Computed values

| compound | symmetry | system | method | DOS within ~0.4 eV of EF [states/eV per atom] |
|---|---|---|---|---|
| Ti₃Co₃GeSi₂ | P6̄2m | antimony at the silicon position, with 16.7% antimony | LDA | 0.778 |